Calculated properties

Compound & Space group & Case & Theory & out-of-plane displacement of outer magnesium atoms (positive away from the slab centre) [Å] \\
\hline
magnesium orthostannate & P4_122, #91 & (001) slab, terminated by half a plane of Mg, with MgSnO4 beneath & DFT-r2SCAN & -0.83 \\